Calculated properties

Compound; Symmetry; System; Functional; Result
NaNbOH3; P-1; at 9 GPa; GGA-PBEsol; D(E) averaged from about 0.4 eV below to about 0.4 eV above EF 0.238 states/eV per atom
Ta3Hf3BC5; Cm, No. 8; ε_biax = +1.6% in the (001) plane; r²SCAN; D(E) averaged from about 0.4 eV below to about 0.4 eV above EF 0.247 states/eV per atom
AuInV4Se8; F-43m; -; r²SCAN; "D(E) averaged from about 0.4 eV below to about 0.4 eV above EF 0.480 states/eV per atom; spin polarization near EF 96.62 %; largest atomic spin magnetic moment 1.877 μB"
ordered W0.5Mo0.5N; Cc, No. 9; -3% biaxial strain in (001), no Poisson relaxation; r²SCAN; "D(E) averaged from about 0.4 eV below to about 0.4 eV above EF 0.349 states/eV per atom; average in-plane stress (tensile positive) -25.65 GPa"